Simulation summary

TaW2Au (P4/nmm) / r2SCAN / volume per atom: 17 Å³/atom
TiZn2Ga (P4/mmm), spin-restricted / r2SCAN / D_calc: 7.04 g cm⁻³ / cohesive energy of the solid: 2.99 eV per atom / density of states at the Fermi level: 0.345 per eV per atom
MnSn3O8 (Pmmm), (010) surface / r2SCAN+rVV10 (remark: may be polar) / γ_surf: 1.6 J m⁻²
Ge2MoO6 (C2/c) / r2SCAN+U / formation energy: -1.9 eV per atom